the gas-phase protolysis Rh(NH2)2F4 + NH3 → Rh(NH2)3F3 + HF by ωB97X-D3(BJ) => Rh-F distance (reacting bond in the first reactant) 1.88 Å, Rh-F Mayer bond order (reacting bond in the first reactant) 0.78, Hirshfeld charge on the Rh in the first reactant 0.73 e, H-N distance (reacting bond in the second reactant) 1.01 Å, H-N Mayer bond order (reacting bond in the second reactant) 1.00